Calculated properties

When GaSeBr (Pmn21) is calculated with r²SCAN+rVV10, the magnetization M is 0.00 μ_B/atom.
We ran LAK on SrMg5P4 (P-3m1) and found that its magnetization M is 0.00 μ_B/atom.
We ran HSEsol on InCl (Pm-3m) and found that its magnetization M is 0.00 μ_B/atom.
When Mn<sub>2</sub>O<sub>2</sub>(SeO<sub>4</sub>) (C2) is calculated with r²SCAN+U+rVV10, the magnetization M is 0.00 μ_B/atom.
We ran r2SCAN meta-GGA on LiFe<sub>6</sub>Sn<sub>2</sub>Ge<sub>4</sub> (P6/mmm) and found that its magnetization M is 0.00 μ_B/atom.
When Cu<sub>3</sub>GeO<sub>5</sub> (P2/m) is calculated with r2SCAN meta-GGA (remark: the magnetic order is undecided), the magnetization M is 0.00 μ_B/atom.
When VWPt2 (P4/mmm) is calculated with r2SCAN meta-GGA, the magnetization M is 0.15 μ_B/atom.
When Li<sub>5</sub>PSe (R3m) is calculated with r2SCAN meta-GGA, the magnetization M is 0.00 μ_B/atom.
We ran r2SCAN meta-GGA on CsTiBO4 (P63mc) and found that its magnetization M is 0.00 μ_B/atom.
We ran HSE06 hybrid DFT on Li<sub>2</sub>TiN<sub>2</sub> (P-3m1) and found that its magnetization M is 0.00 μ_B/atom.
We ran r2SCAN meta-GGA on K<sub>2</sub>Ni<sub>3</sub>Se<sub>4</sub> (Fmmm) and found that its magnetization M is 0.00 μ_B/atom.
We ran GGA-PBE on CaCrO<sub>2</sub> (P2/c) and found that its magnetization M is 0.00 μ_B/atom.